Simulation summary

[DFT (PBEsol)] fluorite-type CoSi2, dilute As dopant: dissolution energy of arsenic = 0.49 eV, enthalpy of solution of As at saturation = 0.58 eV, change in supercell volume due to one As atom = 2.7 Å³, ΔH_sol(saturation) − ΔH_sol(elemental reference) = 0.08 eV
[r2SCAN+rVV10] ScAl3C3 in Pnma: shear modulus = 150 GPa, modulus of elasticity in tension = 351 GPa
[DFT (r2SCAN)] ScLaSrGeO6 in R3, (02-21) face: surface energy per unit area = 1.3 J m-2
[DFT (r2SCAN)] KBTeO5 in Pna21, (210) face: surface energy per unit area = 0.9 J m-2
[DFT (r2SCAN)] molybdenum aluminum germanide (MoAlGe) in F222, (111) face: surface energy per unit area = 1.9 J m-2
[HSE06 with spin-orbit coupling] sodium silver tin telluride (NaAgSnTe2) in Pnma: calculated energy band gap = 1.2 eV
[DFT (r2SCAN)] Cu2IrLa4Si3HCl in R3m: ΔH_f = -1.0 eV/atom
[DFT (r2SCAN)] niobium indium nitride (Nb2InN) in P-3m1: ΔH_f = -0.6 eV/atom
[DFT (r2SCAN)] Ta2Ti4Sr4NaKN12 in P4/nmm: net magnetization = 0.0 μB/atom
[DFT (r2SCAN)] Ca12Si3O20H4 in P-4: volume per atom = 12 Å^3/atom
[r2SCAN+rVV10] InPb2Te2I in Cmcm, orbitals: I In Pb Te: Pb p contribution to the monolayer valence band maximum = 11 %, Te s-orbital character of the VBM in the freestanding monolayer = 3 %, Te p contribution to the monolayer valence band maximum = 53 %, proportion of iodine s states at the bottom of the conduction band of a free-standing single layer = 5 %, I p contribution to the monolayer conduction band minimum = 0.00 %, proportion of indium s states at the bottom of the conduction band of a free-standing single layer = 0.00 %
[vdW-DF3-opt2] Cs3Cu8Sb4 in C2/m: net magnetization = 0.0 μB/atom